Simulation summary

## tetragonal (P42/nmc) Hf0.5Zr0.5O2 with La on 12.5% of the cation sites and compensating vacancies on 3.12% of the O sites, clamped to the polar phase's (111) plane at 0% biaxial strain, in its own lowest orientation, one quasi-random Hf14Zr14La4O62 cell
HSE06 on r²SCAN+rVV10 geometries results
remark: the same calculation in r2SCAN+rVV10 missed its lab check; the tetragonal cell is distorted, and is tetragonal only on average
energy referenced to the polar Pca21 film: -28.6 meV per formula unit

## amorphous indium gallium oxide with an atomic In:Ga ratio of 1:1, Ga atom (bonded to 4 O; 3.66 Å from the defect) at interstitial H (charge +1; as a hydroxyl; nearest metals Ga at 2.3 Å, Ga at 2.4 Å, Ga at 2.7 Å, Ga at 2.8 Å and In at 2.9 Å)
LAK on r²SCAN geometries results
remark: such values missed their lab check; a learned potential made the glass; the sign means little, as η is near 1
⁷¹Ga quadrupole coupling constant (C_Q): -16.5 MHz

## Al8SbAs7 (space group F-43m), interstitial Mg, an ordered alloy
DFT-HSE06 results
remark: the guest may have taken a host atom's site
d_NN(Mg–As) at q = 0: 2.47 angstrom

## Cu substituting for Al at the Al3Sc(111)/N-terminated WC-type TaN(0001) coincidence interface, one solute atom per 0.87 nm², matched at 1:4 surface cells, rotated by 0°, TaN strained by -1.6% and -1.6%
DFT-PBEsol results
remark: not checked against measurements; an idealized interface, with no sites tried inside the TaN
min E_seg vs. substitutional solute in bulk Al3Sc (E_seg < 0: segregation favored): 0.08 eV

## P adatom on the Si-terminated IrSi(011) surface, axes b < a < c, 1.3 P atoms/nm², most stable site
rev-vdW-DF2 results
lowest of the three P normal-mode frequencies in a rigid host: 176 cm^-1
second lowest of the three P normal-mode frequencies in a rigid host: 220 cm^-1
vibrational wavenumber of P in the frozen host (highest of its three modes): 319 cm^-1

## amorphous indium gallium zinc oxide with an atomic ratio of In:Ga:Zn = 1:3:2, Zn atom (bonded to 4 O; 3.75 Å from the defect) at an O vacancy holding one H (charge +1; as H on metal; the missing O was bonded to 2 In and 1 Ga; nearest metals In at 1.9 Å, In at 2.1 Å, Ga at 2.8 Å, Zn at 3.3 Å and Ga at 3.4 Å)
HSE06 on r²SCAN geometries results
remark: such values missed their lab check; a learned potential made the glass
⁶⁷Zn quadrupolar coupling constant C_Q: 29.0 MHz

## adsorbate-free Si0.5Ge0.5(100) with p(2×2) dimer buckling, recoil ejection of Si from the surface, kick along the outward normal to the Si atom, which has 3 Si-Ge and 1 Si-Si bonds to the surface and lies 1.55 Å below the highest atom, 1.22 nm² cell at 0 K, one trajectory after a recoil of 9.686 eV
r²SCAN molecular dynamics results
rise in potential energy 6.72 fs into the simulation: 1.02 eV
rise in potential energy 14.07 fs into the simulation: 2.65 eV
rise in potential energy 20.79 fs into the simulation: 3.20 eV
rise in potential energy 29.3 fs into the simulation: 3.52 eV
rise in potential energy 38.2 fs into the simulation: 4.20 eV
rise in potential energy 49.73 fs into the simulation: 5.39 eV

## GaP (space group F-43m), substitutional Si on the Ga site at the P-core 30° Shockley partial, Burgers vector 1/6⟨112⟩, line along ⟨110⟩, glide plane (111), core structure: glide set, with its core atoms paired along the line, one defect per 15.4 Å of line
HSE06 on r²SCAN geometries results
remark: the same calculation in r2SCAN missed its lab check in Si; the core shifts or is rebuilt, so it depends on the defects' spacing; includes the potential of a charged line, which depends on the cell
binding energy to the dislocation (positive = attractive) at a Fermi level 0.36 eV above the VBM: 0.09 eV
binding energy to the dislocation (positive = attractive) at a Fermi level 1.34 eV above the VBM: 0.71 eV

## Si-doped InAlP2 (P-4m2, 6.25% of In sites substituted, 6.8×10²⁰ cm⁻³), ordered alloy, periodic array of neutral dopants, at the undoped r2SCAN lattice, no spin-orbit coupling
DFT-r2SCAN results
remark: the same calculation in HSE06 missed its lab check; the sampled k-points may miss some valleys
Fermi level position with respect to the valence band edge (E_F − E_v): 2.113 eV
conduction-electron optical mass m_opt: 0.447 m_0
unscreened plasma frequency: 1.45 eV

## oxidation of the Al–Sb bond in the AlSb cluster model AlCl2(H2O)-SbH2 by Br2 in aqueous solution, 3 further explicit waters, etchant at 1 mol/L, one-step oxidation
B3LYP-D4/C-PCM results
remark: this method missed its lab check; rough, as its top isn't a saddle; the metal has fewer neighbors than in many solids, so may react far more easily than its film; the metal may hold too few waters; ωB97M-V's barriers on metals are below measured ones
increase in Gibbs energy at 25 °C across the pair of points setting the barrier in ωB97M-V: 21.9 kJ mol⁻¹

## amorphous In-Ga-Zn oxide (In:Ga:Zn = 1:4:1), O atom (bonded to 1 In, 2 Ga and 1 Zn; to 1 In, 1 Ga and 1 Zn without the defect; 3.44 Å from the defect) at an O vacancy holding one H (charge -1; as H on metal; the missing O was bonded to 2 Ga; nearest metals Ga at 1.9 Å, Ga at 2.3 Å, Zn at 2.6 Å, Ga at 2.9 Å and Zn at 3.0 Å)
LAK on r²SCAN geometries results
remark: such values missed their lab check; a learned potential made the glass; metals trap two of the electrons, and in HSE06 such forms are almost never as stable as charge +1
¹⁷O quadrupole coupling constant (C_Q): 1.48 MHz

## HfO2 (space group Pca21), O-site S, on the 4a site with 3 Hf + 1 O neighbours at a mean 2.21 Å
DD-RSH-CAM results
remark: an unsure finite-size correction
(6+/2+) CTL above the VBM: 2.15 eV
(6+/2+) CTL below the CBM: 4.97 eV